Task: estimate the r²SCAN on HSE06 geometries result for the C-Sn pair (C_{Si}–Sn_{Si}) in quartz (silicon dioxide) (space group P3₂21) (charge +1, spin 1/2, about C1 symmetry, nucleus: O with 2 Si at 1.60 to 1.62 Å, 2.56 Å from the atom with the most spin) (remark: in a test radical the isotropic part was over 25% off the all-electron value).
Answer: isotropic part of the ¹⁷O hyperfine tensor -5.29 MHz and b(¹⁷O) in A∥ = a + 2b -12.9 MHz

Q: What does transition-state theory on rev-vdW-DF2//r²SCAN+rVV10 give for the reaction MoO2Cl2 → MoO2Cl2* (between the inhibitors) at a full inhibitor layer of C6H6 (bound by C6H6 → C6H5* + ½ H2; 2.6 per nm²) on clean (110) surface of molybdenum (1.54 nm² slab cell, gas phase at 10 Pa) (remark: not checked against measurements; from a constrained structure, not a true saddle; the inhibitors move aside, over an unknown barrier; the top may be a constrained point on the way into the layer; with estimated vibrations)?
A: The log10[k(400 °C)/s⁻¹] for the adsorbed precursor state reacting is 8.1.